| formula | space group | case | method | remark | result | expt. |
|---|---|---|---|---|---|---|
| Ga6In2Se7S | P3m1 | Cl_Se (site 3 of 7), 1/21 substitution | rVV10 | - | ΔE_sub 0.37 eV | - |
| MoTaHf2Si2 | Pmn2_1 | - | DFT-LDA | doubtful: it includes the strain energy of another functional's geometry | heat of formation -0.76 eV per atom | - |
| ZnBaP | - | (010)-oriented film, ~12 Å thick, indexed on the ordered crystal's axes | GGA-PBEsol | - | a 6.656 angstrom; cell parameter along the b axis 11.39 angstrom; average nearest-neighbor distance 2.647 angstrom; thickness between the outermost atoms 10.65 angstrom | - |
| Nb3Si2 | P4/mbm | Rh_Si, 1/12 substitution | r2SCAN+SOC | - | ΔE_sub 0.62 eV | - |
| RbCa2Cl5 | Immm | - | PET-OMAD-S+D3(BJ) (machine-learned potential) | without LO-TO splitting | highest Γ-point phonon frequency 273 cm⁻¹ | - |
| Cu3CaGe4O12 | Im-3 | - | MACE-MPA-0 (machine-learned potential) | - | heat of formation -1.56 eV per atom | - |
| Ba2Ca2PBiO | I4mm | Rb_Ba (6-fold site), 1/10 substitution | GGA-PBEsol | doubtful | ΔE_sub 1.66 eV | - |
| Pt3Mo | P6_3/mmc | - | r²SCAN | - | heat of formation -0.25 eV per atom | - |
| UTcC2 | Pnma | N substituting for C (next to 2 Tc and 4 U), 12.5% N | GGA-PBEsol | - | electronic DOS in a window of about ±0.4 eV centered on the Fermi energy 1.207 states/eV per atom | - |
| AlMnCrTi | F-43m | (110) slab, 6.3 Å thick film | r²SCAN | doubtful | γ_surf 1.99 J m-2 | - |
| rhombohedral LaAlO3 | R-3c | Ta substituting for La, 1 in 8 | GGA-PBEsol | - | computed widest band gap in the vicinity of the Fermi level 3.430 eV; computed HOMO-LUMO gap 0.000 eV | undoped LaAlO3 (perovskite, R-3c): band gap 5.6 eV |
| Hf4S5Se3 | P3m1 | neutral V_S (site 1 of 5), 36-atom supercell | r2SCAN+D3(BJ) | - | average outward displacement of the defect's nearest neighbors 0.315 angstrom; greatest distance moved by any host atom 0.333 angstrom | - |